DFT results

We ran r2SCAN+rVV10 on one HF molecule in SiO₂ glass (single-cell bottleneck in a ring containing 10 silicon and 10 oxygen atoms, center-to-nearest-atom distance 2.52 Å in the pristine glass, closest approach 2.42 Å between H and O) (remark: not checked against measurements; a learned potential made the glass; a lower path may be missing) and found that its barrier to permeation (highest point of the easiest path through the glass, relative to the free gas) is -0.26 eV, its barrier to diffusion (highest point of the easiest path through the glass, relative to the lowest site) is 0.22 eV and its zero-point correction to the barrier to permeation is 0.03 eV.